clean (110) surface of tungsten, reaction ZrCp(NMe2)3 → C11H22N3Zr* + H* (by C-H scission; ZrCp(NMe2)3 = (cyclopentadienyl)tris(dimethylamido)zirconium) at a full inhibitor layer of (dimethylamino)trimethylsilane (bound by SiMe3(NMe2) → SiC5H14N* + ½ H2; 2.0 per nm²), 1.48 nm² cell, gas at 10 Pa
functional: transition-state theory on optB88-vdW//r2SCAN+rVV10
remark: not checked against measurements; a product has no bond to the surface, and might desorb; assumes that the H is carried off; with estimated vibrations
log10(net TOF / s⁻¹) at 150 °C, without competing reactions: -14.2
log10(net TOF / s⁻¹) at 250 °C, without competing reactions: -12.9
log10(net TOF / s⁻¹) at 350 °C, without competing reactions: -11.9

clean TiN (100) facet, reaction C4H11O3Si* + H2 → Si(nBu)(OH)3 + H* at a full inhibitor layer of butyltrihydroxysilane (bound by Si(nBu)(OH)3 → SiC4H11O3* + ½ H2; 5.6 per nm²), 1.78 nm² cell, gas at 10 Pa
functional: transition-state theory on r2SCAN+rVV10
remark: this method missed its lab check on layers' densities and losses; a higher saddle may lie on the way
log10(net TOF / s⁻¹) at 150 °C, without competing reactions: -31.7
log10(net TOF / s⁻¹) at 250 °C, without competing reactions: -25.0
log10(net TOF / s⁻¹) at 350 °C, without competing reactions: -20.5
log10(net TOF / s⁻¹) at 450 °C, without competing reactions: -17.2

SiOCH, modeled as methylated amorphous SiO$_2$ with 2.8 Si-CH$_3$ and 1.4 OH per nm², reaction OH* + PhPO3H2 → C6H6O3P* + H2O (PhPO3H2 = phenylphosphonic acid), 1.45 nm² cell, gas at 10 Pa
functional: transition-state theory on ωB97M-V//r2SCAN+rVV10
remark: r2SCAN+rVV10 missed its lab check on sticking probabilities; a higher saddle may lie on the way; one patch of a glass that a learned potential made; the slab may have a lower form
log10(net TOF / s⁻¹) at 150 °C, without competing reactions: 0.5
log10(net TOF / s⁻¹) at 250 °C, without competing reactions: 1.0
log10(net TOF / s⁻¹) at 350 °C, without competing reactions: 0.4
log10(net TOF / s⁻¹) at 450 °C, without competing reactions: 0.0

clean (111) surface of copper, reaction CCTBA → Co2(CO)5(C6H10)* + CO* (CCTBA = dicobalt hexacarbonyl tert-butylacetylene) at a full inhibitor layer of aniline (bound by aniline → C6H6N* + ½ H2; 5.4 per nm²), 1.48 nm² cell, gas at 10 Pa
functional: transition-state theory on optB88-vdW//r2SCAN+rVV10
remark: not checked against measurements; a product has no bond to the surface, and might desorb; a structure isn't fully relaxed; a surface atom is drawn up, over an unknown barrier; from a constrained structure, not a true saddle; its electronic state is in doubt; the product can fall back, so it assumes a further step that takes 1 s; with estimated vibrations
log10(net TOF / s⁻¹) at 150 °C, without competing reactions: -24.3
log10(net TOF / s⁻¹) at 250 °C, without competing reactions: -22.3
log10(net TOF / s⁻¹) at 350 °C, without competing reactions: -20.8

a-HfO$_2$ (6.7 OH/nm²), reaction O-[C3H9Si]* + HfCp(OMe)3 → O-Hf(C5H5)(OMe)2* + [C3H9Si]OMe (HfCp(OMe)3 = (cyclopentadienyl)trimethoxohafnium) at a full inhibitor layer of (dimethylamino)trimethylsilane (bound by SiMe3(NMe2) + H* → SiC3H9* + C2H7N; 2.5 per nm²), less one molecule per cell,, 1.19 nm² cell, gas at 10 Pa
functional: transition-state theory on HSE06-D3(BJ)//r2SCAN+rVV10
remark: not checked against measurements; from a constrained structure, not a true saddle; one patch of a glass that a learned potential made; with estimated vibrations
log10(net TOF / s⁻¹) at 150 °C, without competing reactions: -4.1
log10(net TOF / s⁻¹) at 250 °C, without competing reactions: -4.1
log10(net TOF / s⁻¹) at 350 °C, without competing reactions: -4.4

clean (110) surface of molybdenum, reaction C6H17N2Si* → CH2* + C5H15N2Si* at a full inhibitor layer of bis(dimethylamino)dimethylsilane (bound by SiMe2(NMe2)2 → SiC6H17N2* + ½ H2; 2.0 per nm²), 1.54 nm² cell
functional: transition-state theory on optB88-vdW//r2SCAN+rVV10
remark: r2SCAN+rVV10 missed its lab check on layers' densities and losses; faster ways of decomposing weren't searched; the product can fall back, so it assumes a further step that takes 1 s; the products may lie far above their lowest places; with estimated vibrations
log10(net TOF / s⁻¹) at 150 °C, without competing reactions: 2.4
log10(net TOF / s⁻¹) at 250 °C, without competing reactions: 1.8
log10(net TOF / s⁻¹) at 350 °C, without competing reactions: 1.4
log10(net TOF / s⁻¹) at 450 °C, without competing reactions: 1.1

a-Al$_2$O$_3$ (7.2 OH/nm²), reaction O-[C3H9Si]* + MoO2(acac)2 → O-MoO(acac)2(O[C3H9Si])* (MoO2(acac)2 = bis(acetylacetonato)dioxomolybdenum) at a full inhibitor layer of (dimethylamino)trimethylsilane (bound by SiMe3(NMe2) + H* → SiC3H9* + C2H7N; 2.7 per nm²), less one molecule per cell,, 1.11 nm² cell, gas at 10 Pa
functional: transition-state theory on r2SCAN+rVV10
remark: not checked against measurements; an unconfirmed saddle; crowded by its periodic images; one patch of a glass that a learned potential made; the slab has a lower form; with estimated vibrations
log10(net TOF / s⁻¹) at 150 °C, without competing reactions: -17.6
log10(net TOF / s⁻¹) at 250 °C, without competing reactions: -13.8
log10(net TOF / s⁻¹) at 350 °C, without competing reactions: -12.1

bare Ru(0001), reaction [C2F3O2]* + HfCl4 → Cl* + [C2F3O2]HfCl3* at a full inhibitor layer of CF3COOH (bound by CF3COOH → C2O2F3* + ½ H2; 6.3 per nm²), 1.57 nm² cell, gas at 10 Pa
functional: transition-state theory on optB88-vdW//r2SCAN+rVV10
remark: not checked against measurements; from a constrained structure, not a true saddle; the top may be a constrained point on the way into the layer; with estimated vibrations
log10(net TOF / s⁻¹) at 150 °C, without competing reactions: -23.9
log10(net TOF / s⁻¹) at 250 °C, without competing reactions: -19.4
log10(net TOF / s⁻¹) at 350 °C, without competing reactions: -16.3

disordered RuO$_2$ layer on Ru(0001), with 3.8 OH per nm² (a model of ruthenium's native oxide), reaction Ru(tmm)(CO)3 → Ru(tmm)(CO)2* + CO (Ru(tmm)(CO)3 = tricarbonyl(trimethylenemethane)ruthenium) at a full inhibitor layer of (dimethylamino)trimethylsilane (bound by SiMe3(NMe2) + H* → SiC3H9* + C2H7N; 2.5 per nm²), 1.57 nm² cell, gas at 10 Pa
functional: transition-state theory on optB88-vdW//r2SCAN+rVV10
remark: not checked against measurements; a surface atom is drawn up, over an unknown barrier; from a constrained structure, not a true saddle; its electronic state is in doubt; one patch of a glass that a learned potential made; the true top may be higher; with estimated vibrations
log10(net TOF / s⁻¹) at 350 °C, without competing reactions: -12.9